formula; case; functional; remark; result
a-SiO2 (4.1 OH/nm²); "tris(dimethylamino)silane adsorbed on a full inhibitor layer of (dimethylamino)trimethylsilane (bound by SiMe3(NMe2) + H* → SiC3H9* + C2H7N; 2.8 per nm²), less one molecule per cell,, 1.45 nm² periodic slab, gas held at 10 Pa"; transition-state theory on optB88-vdW//r2SCAN+rVV10; "not checked against measurements; one patch of a glass that a learned potential made; the slab has a lower form; with estimated vibrations"; log10 θeq of the intact molecule at 250 °C, neglecting reactions -5.7
bare ruthenium(0001); "TiCl4 adsorbed on a full inhibitor layer of acetylacetone (enol) (bound by Hacac → C5H7O2* + ½ H2; 2.5 per nm²), 1.57 nm² periodic slab, gas held at 10 Pa"; transition-state theory on optB88-vdW//r2SCAN+rVV10; "not checked against measurements; with estimated vibrations"; log10 θeq of the intact molecule at 250 °C, neglecting reactions -4.8
NH2/NH-terminated amorphous Si3N4 (4.3 NH2/nm², 4.3 NH/nm²); "MoCl5 adsorbed on a full inhibitor layer of butanoic acid (bound by nPrCOOH + NH2* → C4H7O2* + NH3; 4.3 per nm²), less one molecule per cell,, 1.16 nm² periodic slab, gas held at 10 Pa"; transition-state theory on optB88-vdW//r2SCAN+rVV10; "not checked against measurements; one patch of a glass that a learned potential made; the slab has a lower form; with estimated vibrations"; log10 θeq of the intact molecule at 400 °C, neglecting reactions -7.1
bare W(110); "MoCl5 adsorbed on a full inhibitor layer of N,N-dimethylaniline (bound by PhNMe2 → C8H10N* + ½ H2; 2.0 per nm²), 1.48 nm² cell, gas at 10 Pa"; transition-state theory on optB88-vdW//r2SCAN+rVV10; "not checked against measurements; the adsorbed precursor is ionized, so this holds only at about one per cell; with estimated vibrations"; log10 θeq of the intact molecule at 400 °C, neglecting reactions 0.0